Simulation summary

At the r²SCAN level, monoclinic Ca₂Ge₃Te₅ in No. 8 shows an average volume per atom of 30 Å3/atom.
According to derived from perturbation theory for the dielectric response (r2SCAN), triclinic YBr₃(ClO₂)₂ in No. 2 has an in-plane birefringence of 0.426.